Simulation summary

When YFe2C2 (I4/mmm) is calculated with PBEsol+DMFT, the long-time d-shell moment in the paramagnet (maximum over sites) is 0.114 μB, the max. d-shell μ_inst is 1.681 μB and the mass enhancement m*/m is 1.200.
We ran PBEsol+DMFT on FeNb6Sb2 (P-62m, No. 189) and found that its long-time d-shell moment in the paramagnet (maximum over sites) is 0.172 μB, its max. d-shell μ_inst is 1.797 μB and its mass enhancement m*/m is 1.156.
When nickel (Fm-3m, No. 225) is calculated with PBEsol+DMFT, the long-time d-shell moment in the paramagnet (maximum over sites) is 0.317 μB, the max. d-shell μ_inst is 1.039 μB and the mass enhancement m*/m is 2.246.
When Mo2Y2O7 pyrochlore (uniaxially strained by -0.8% along [001]) is calculated with PBEsol+DMFT, the long-time d-shell moment in the paramagnet (maximum over sites) is 1.666 μB, the max. d-shell μ_inst is 2.144 μB and the mass enhancement m*/m is 4.202.
When gadolinium cuprate (I4/mmm, No. 139) (uniaxially strained by -2.4% along [100]) is calculated with PBEsol+DMFT, the long-time d-shell moment in the paramagnet (maximum over sites) is 0.219 μB, the max. d-shell μ_inst is 0.788 μB and the mass enhancement m*/m is 1.941.
We ran PBEsol+DMFT on Co7Hf2 (C2/m, No. 12) and found that its long-time d-shell moment in the paramagnet (maximum over sites) is 0.593 μB, its max. d-shell μ_inst is 1.539 μB and its mass enhancement m*/m is 1.844.
We ran PBEsol+DMFT on NiCu2Co3 (C2/m, No. 12) and found that its long-time d-shell moment in the paramagnet (maximum over sites) is 0.984 μB, its max. d-shell μ_inst is 1.643 μB and its mass enhancement m*/m is 2.544.
We ran PBEsol+DMFT on AlFeRuTa (F-43m, No. 216) and found that its long-time d-shell moment in the paramagnet (maximum over sites) is 0.054 μB and its max. d-shell μ_inst is 1.643 μB.
When hexagonal SnTi3 is calculated with PBEsol+DMFT, the long-time d-shell moment in the paramagnet (maximum over sites) is 0.247 μB, the max. d-shell μ_inst is 1.692 μB and the mass enhancement m*/m is 1.295.
We ran PBEsol+DMFT on Ti3Cu4 (I4/mmm) (-2.4% uniaxial strain along [001], other dimensions held) and found that its long-time d-shell moment in the paramagnet (maximum over sites) is 0.359 μB, its max. d-shell μ_inst is 1.695 μB and its mass enhancement m*/m is 1.321.
We ran PBEsol+DMFT on nickel monosilicide (Pmmn, No. 59) (shear strain of +1.12% between the [001] and [010] directions) and found that its long-time d-shell moment in the paramagnet (maximum over sites) is 0.025 μB, its max. d-shell μ_inst is 0.968 μB and its mass enhancement m*/m is 1.112.
When vanadium monoboride (Pnma, No. 62) is calculated with PBEsol+DMFT, the long-time d-shell moment in the paramagnet (maximum over sites) is 0.046 μB, the max. d-shell μ_inst is 1.761 μB and the mass enhancement m*/m is 1.174.
When CuFeSbAsS6 (R3, No. 146) is calculated with PBEsol+DMFT, the long-time d-shell moment in the paramagnet (maximum over sites) is 0.391 μB, the max. d-shell μ_inst is 1.634 μB and the mass enhancement m*/m is 1.206.
When SnFe5 (P4/mmm, No. 123) is calculated with PBEsol+DMFT, the long-time d-shell moment in the paramagnet (maximum over sites) is 2.180 μB and the max. d-shell μ_inst is 2.549 μB.
We ran PBEsol+DMFT on Ni9Mn2Hf (P4/mmm, No. 123) and found that its long-time d-shell moment in the paramagnet (maximum over sites) is 3.518 μB and its max. d-shell μ_inst is 3.683 μB.
When hexagonal Fe3Ge is calculated with PBEsol+DMFT, the long-time d-shell moment in the paramagnet (maximum over sites) is 1.325 μB, the max. d-shell μ_inst is 2.112 μB and the mass enhancement m*/m is 3.321.